Calculated properties

## amorphous SiO2 of ordinary density, built by bond switching, reaction Si-O + NH3 → Si-NH2 + H-O of one molecule with one Si-O bond, at one 1.63 Å bond picked for a low transition state, with the attacked Si bonded to 4 O, and the leaving O to 2 Si at an angle of 133° to the bond
PBE0-D3(BJ) on r²SCAN+rVV10 geometries results
remark: barely checked against measurements; the glass is a bond-switching model; probably about 0.2 eV too low, to judge by coupled cluster on molecules
TS energy (relative to the isolated molecule and bare glass): 0.57 eV